Calculated properties

Compound, Space group, Case, Functional, Result
tetragonal Mo₅B₂As, I4/mcm, -, r2SCAN+SOC, density of states within about 0.4 eV of the Fermi level 0.655 states/eV per atom
tetragonal ScGa₂AlN₄, P4̄m2, "neutral Sc-on-Al antisite, 32-atom host supercell, chemical potentials taken from the elemental phases", r²SCAN, formation energy 0.11 eV
CuInSn, P4/nmm, -, MACE-MPA-0 (machine-learned potential), formation energy 0.00 eV/atom
trigonal Ge₃Si₂C, P3m1, -, r²SCAN, formation energy 0.40 eV/atom